First-principles data

DFT (r2SCAN) predicts that RhSc<sub>3</sub>B<sub>7</sub> in Cmcm has an absorptive part of the interband relative permittivity at 3 eV of 13 and an absorptive part of the interband relative permittivity at 5 eV of 8.3. DFT (r2SCAN) predicts that OsLiRb<sub>3</sub>O<sub>4</sub> in C2/c has an average QTAIM atomic volume of Rb of 24.9 Å3, an average QTAIM atomic volume of Li of 2.9 Å3, an average QTAIM atomic volume of Os of 20.0 Å3 and an average QTAIM atomic volume of O of 16.5 Å3. r²SCAN+rVV10 gives K2NaP in P63/mmc a m* of holes parallel to the (001) plane of 2.5 m_0 and a m<sub>h</sub>* along c of 3.9 m_0. DFT (r2SCAN) predicts that CuPd<sub>3</sub>Zr<sub>2</sub> in P4mm has a minimum Pd–Cu interatomic distance of 2.75 Å and a minimum Zr–Pd interatomic distance of 2.75 Å. DFT (r2SCAN) gives Np<sub>2</sub>Tl<sub>2</sub>O<sub>7</sub> in C2/m an effective hole mass parallel to b of 7.9 m_0. DFT (r2SCAN) predicts that Cu<sub>2</sub>Mg<sub>3</sub>Sr<sub>2</sub> in C2/m has a shear modulus of 19.1 GPa, a modulus of elasticity of 48.3 GPa, a negative ratio of transverse to axial strain of 0.27, a ρ<sub>calc</sub> of 3.50 g cm⁻³, a bulk modulus B of 34.0 GPa and a universal anisotropy of 0.85. r²SCAN+rVV10 gives Al<sub>2</sub>LaSr<sub>2</sub>Sb<sub>4</sub> in C2/m a ratio of absorption cross-section to particle volume for a small sphere suspended in water at wavelengths of 400 to 700 nm of 9.7 μm²/μm³ and a ratio of absorption cross-section to particle volume for a small sphere suspended in water at wavelengths of 700 to 1350 nm of 5.6 μm²/μm³. r²SCAN+U predicts that olivine FeLiAsO<sub>4</sub> has an electric field gradient V<sub>zz</sub> at As of -3.61 ×10²¹ V/m², an EFG asymmetry parameter η at the As site of 0.71, an As quadrupolar coupling magnitude of 27.2 MHz and a highest As NQR frequency of 14.7 MHz.